Calculated properties

* otherwise hydrogen-terminated Si(001) 2x1 surface, reaction NH3(g) → NH2* + H* (dissociative adsorption) at the two atoms of one dimer (bare Ge and bare Ge), 2.36 nm² supercell: transition-state theory on RPBE//r²SCAN+rVV10 (remark: r2SCAN+rVV10 missed its lab check on barriers) log10(rate/s⁻¹) per free site from the gas at 1 Torr, 400 °C -1.8, log10(rate/s⁻¹) per free site from the gas at 1 Torr, 600 °C -0.8, log10(rate/s⁻¹) per free site from the gas at 1 Torr, 800 °C -0.2, log10(rate/s⁻¹) per free site from the gas at 1 Torr, 1000 °C 0.3, log₁₀ of the first-order rate constant for reaction from the adsorbed state, in s⁻¹, at 400 °C 3.7, log₁₀ of the first-order rate constant for reaction from the adsorbed state, in s⁻¹, at 600 °C 5.7
* gas-phase reaction Nb(NEt2)5 + NH3 → Nb(NH2)(NEt2)4 + HNEt2: PBE0-D3(BJ) absolute wavenumber of the transition state's imaginary normal mode 1312 cm-1, transition-state N-H bond length (bond being broken) 1.283 Å, transition-state Nb-N bond length (bond being broken) 2.342 Å, TS N-H bond distance (bond being made) 1.299 Å, TS Nb-N bond distance (bond being made) 2.289 Å
* gas-phase reaction SnCl2 + H2O → SnCl(OH) + HCl: transition-state theory on ωB97M-V (remark: not checked against measurements; the saddle lies below the separated products; the barrier from the reactants' complex may be much higher) log10(k′/s⁻¹), with k′ the pseudo-first-order rate constant at 100 Pa co-reactant and 200 °C -0.1, log10(k′/s⁻¹), with k′ the pseudo-first-order rate constant at 100 Pa co-reactant and 300 °C 0.4, log10(k′/s⁻¹), with k′ the pseudo-first-order rate constant at 100 Pa co-reactant and 400 °C 0.8
* the aqueous oxidation of the Si-Si bond of Si(OH)3-SiH3 (a cluster model of silicon) by HO2⁻, 3 further explicit waters, etchant at 1 mol/L, multistep oxidation: LC-ωPBE-D3(BJ)/SMD//B3LYP-D4 (remark: this method missed its lab check) ΔG‡ at 25 °C (maximum rise in G from the reactants or any prior minimum) 52.1 kJ mol⁻¹, log₁₀(k_TST/s⁻¹) per bond (25 °C, [etchant] = 1 M) 3.7
* gaseous MoCl5(OH), name: pentachloro(hydroxo)molybdenum: r²SCAN-D4//ωB97X-D3(BJ) (remark: not checked against measurements) IE_v 10.26 eV, AIE (cation rearranges) 9.45 eV, electron affinity (vertical) 3.87 eV, adiabatic electron affinity E_ea 4.23 eV, anion vertical electron detachment energy (VEDE) 4.25 eV
* NiCp(NO) adsorbed on Ni/Si-terminated NiSi(111): r²SCAN+rVV10//rev-vdW-DF2 (remark: the same calculation in rev-vdW-DF2 missed its lab check on binding energies) harmonic-oscillator adsorption free energy at 10 Pa, 200 °C -1.93 eV, harmonic-oscillator adsorption free energy at 10 Pa, 300 °C -1.66 eV, harmonic-oscillator adsorption free energy at 10 Pa, 400 °C -1.38 eV
* CH2C(C)CH_ads on molybdenum (111): rev-vdW-DF2 q_Bader(ads) -1.94 e, work function change upon adsorption at one adsorbate per 1.2 nm² -0.20 eV, highest harmonic wavenumber of the adsorbate 2989 cm-1
* α-Al2O3 (space group No. 167), fluorine in an interstitial position, direction-averaged, q = -1, n_def = 1e20 cm⁻³, carrier-phonon scattering not included: PBEsol (partly with r²SCAN force constants) + T-matrix and Boltzmann transport (remark: the same calculation in r2SCAN missed its lab check on dopants that give free carriers; the defect's scattering is probably a little low) phonon thermal conductivity k_ph at 300 K for a Casimir length of 20 nm 10.9 W m⁻¹ K⁻¹, phonon thermal conductivity k_ph at 300 K for a Casimir length of 100 nm 17.5 W m⁻¹ K⁻¹, phonon thermal conductivity k_ph at 300 K for a Casimir length of 1000 nm 25.7 W m⁻¹ K⁻¹